First-principles data

compound; space group; system; method; result
BiGaCl; P-1, #2; -; r2SCAN+rVV10; "monolayer EA 3.81 eV; layer thickness between outermost atomic planes 3.44 Å; stacking period per layer in the parent crystal 4.89 Å; shortest interlayer contact 3.19 Å"
SrCa4O5; C2/m, #12; Ca vacancy, Wyckoff 4i, at 0.4 0 0.6 in direct coordinates; r2SCAN with HSE06 band edges; "zero-phonon line energy E_ZPL for capture of an electron by the defect with charge -1 3.70 eV; reorganization energy for electron capture by the q = -1 defect 0.91 eV; ⟨ħω⟩ (e⁻ capture, initial q = -1) 49 meV; HR factor S, lower limit (e⁻ capture, charge state -1) 18.7; classical nonradiative multiphonon (NMP) barrier for electron capture in charge state -1 2.14 eV; Eem (radiative e⁻ capture, initial charge -1) 2.79 eV"
LaMgSi2; I41/amd, #141; (101)-oriented surface, La termination above Mg, La and Si; r2SCAN; displacement of surface lanthanum atoms away from the middle of the slab -0.23 Å
Y3TaO7; Cmcm; (011) surface, ending in O over 2 O, from the bulk band edges; r2SCAN; conduction band minimum below the vacuum level 2.2 eV